Calculated properties

formula; space group; case; functional; remark; ionization potential [eV]; expt.
InSe; R3m, no. 160; ultrathin sheet, 3 layers; HSE03; -; 5.8; -
AlAs; -; (110) surface slab, about 12 Å thick, with N for the outermost As; rSCAN; -; 4.8; -
InGaSe₂; P-3m1, no. 164; ultrathin sheet, 3 layers; r²SCAN+D3(BJ); doubtful; 5.6; -
Bi2AsSbSe3Te3; -; sheet; DFT-HSE06; doubtful; 5.9; -
rock-salt PbTe; Fm-3m, no. 225; (001) facet, 16.1 Å film; DFT-PBEsol; -; 4.6; PbTe (Fm-3m): ionisation energy = 5 eV (sum of gap and electron affinity)
Ga₂CO; R3m, no. 160; (11-20) facet, 4.9 Å film; DFT-r2SCAN; -; 5.1; -
BiSbSe₃; R3m, no. 160; ultrathin sheet, 1 layer; DFT-r2SCAN; doubtful; 5.8; -
As₂Se₃; P2₁/c, no. 14; ultrathin sheet, 1 layer; r²SCAN+rVV10; -; 5.5; -